Calculated properties

formula & space group & system & method & remark & result \\
\hline
C₄H₈N₁₀O₈ & P1̄ & - & rVV10 & doubtful & hole conductivity effective mass (directional harmonic mean) 5.136 m_0 \\
Mg1 Pd3 & Pmmn & at p = 6 GPa & vdW-DF3-opt1 & - & D(E) averaged from about 0.2 eV below to about 0.2 eV above E_F 0.729 states/eV per atom \\
CrP₂ (chromium diphosphide) & P6̄m2 & - & SCAN & - & ΔH_f -0.29 eV per atom \\
GeSe₂ (germanium(IV) selenide) & I4̄2d & under biaxial strain of -1.5% in the (110) plane, other dimensions fixed & r2SCAN & - & energy difference ΔE with respect to the unstrained lattice 2.196 meV per atom; mean biaxial stress (tension positive) -0.863 GPa \\
TaCrGe & P-62m & - & PET-OMat-S (machine-learned potential) & - & G_VRH 101.3 GPa; aggregate Young's modulus Y (VRH) 261.5 GPa; stiffness matrix element C11 341.6 GPa; stiffness matrix element C12 138.3 GPa; stiffness matrix element C13 163.3 GPa; stiffness matrix element C33 263.8 GPa \\
Ba1 O6 Pb2 Zr1 & P4mm & - & PBEsol & - & m_e* 0.22 m_0 \\
Cr1 N3 Ti1 V1 & P3m1 & - & MACE-MPA-0 (machine-learned potential) & - & B_0 244 GPa \\
As2 Ba1 O8 Ti1 & P3̄ & +1.5% (0001) biaxial strain & MACE-MPA-0 (machine-learned potential) & - & volume per atom 15.4 Å³/atom \\
CaMnPH & P63mc & - & HSE06 & not the ground state & D(E) averaged from about 0.2 eV below to about 0.2 eV above E_F 0.205 states/eV per atom; spin polarization near the Fermi level -55.93 %; largest on-site spin moment 4.232 μB \\
Au1 Sr4 Zn3 & Pmm2 & - & vdW-DF2 & - & D(E) averaged from about 0.2 eV below to about 0.2 eV above E_F 0.743 states/eV per atom \\
H6 Na1 O6 P1 & P2₁2₁2₁ & at p = 5 GPa & DD-r²SCANH & - & calculated band gap E_g 10.62 eV \\
Co2 Pt1 Sc1 & P4/mmm & ↑↑↓↓ spin order & HSE06 & - & largest on-site spin moment 1.768 μB \\
Al5N3PAs & R3m & at 15 GPa & PBEsol & - & calculated band gap E_g 0.00 eV \\
Ga2 Ir2 Mg1 & P4/mbm & - & WC & - & calculated band gap E_g 0.00 eV \\
LuHf2NbO8 & I-4m2 & - & MACE-MPA-0+D3(BJ) (machine-learned potential) & - & ΔH_f -3.21 eV per atom \\
Ca1 Ga1 Ge1 Pd1 & R3m & - & vdW-DF2 & - & D(E) averaged from about 0.2 eV below to about 0.2 eV above E_F 0.482 states/eV per atom; mean Fermi velocity ⟨v_F⟩ 5.603 10⁵ m/s \\